According to Hartree-Fock, monoclinic RbPS₂ in Cc, monoclinic has a highest Γ-point phonon frequency of the simulation cell of 599.7 cm-1.
At the PET-OMat-S (machine-learned potential) level, tetragonal Cu₄Ni in I4/m, tetragonal shows a highest Γ-point phonon frequency of the simulation cell of 259.1 cm-1.
At the HSE06+D3(BJ) level, monoclinic AsTeCl in C2/m, monoclinic shows a highest Γ-point phonon frequency of the simulation cell of 252.4 cm-1.
At the HSE06 level, Pb6S2Te3Se in Cm shows a highest Γ-point phonon frequency of the simulation cell of 187.6 cm-1 and a mixing energy relative to Pb₃STe₂ and Pb₃SSe₂ in the P3̄m1 structure of 5.340 meV per atom.
At the HSE06 level, triclinic AlInCu₂Se₂S₂ in P1, triclinic shows a highest Γ-point phonon frequency of the simulation cell of 422.8 cm-1 and a mixing energy relative to Cu₂InAlS₄ and Cu₂InAlSe₄ in the I4̄ structure of 4.210 meV per atom.
According to r²SCAN, cubic Zn₂Si in Fm3̄m, cubic has a highest Γ-point phonon frequency of the simulation cell of 313.8 cm-1.
At the MACE-MPA-0+D3(BJ) (machine-learned potential) level, monoclinic tantalum oxide triiodide (TaOI₃) in C2/m, monoclinic shows a highest Γ-point phonon frequency of the simulation cell of 271.7 cm-1.
According to r2SCAN+D3(BJ), monoclinic Rh₂IrP₃I₅Cl in Cm, monoclinic has a highest Γ-point phonon frequency of the simulation cell of 476.1 cm-1 and a mixing energy relative to Rh₃P₃I₅Cl and Ir₃P₃I₅Cl in the P31m structure of -2.260 meV per atom.